First-principles data

[r2SCAN meta-GGA] Pb₂Zn₂Se₃Te in Cm, No. 8: theoretical bandgap energy = 1.05 eV
[r2SCAN meta-GGA] V₂MoO₈ in Cmm2, No. 35, [100] axis strained uniaxially by +2% (remark: without LO-TO splitting): ω_max(Γ) = 1001 1/cm
[HSE06 hybrid DFT] Hf₂CrN in P3̄m1, No. 164: formation enthalpy = -0.74 eV/atom
[GGA-PBEsol] Ti₃Nb₂Zn in Cmmm, No. 65: formation enthalpy = -0.04 eV/atom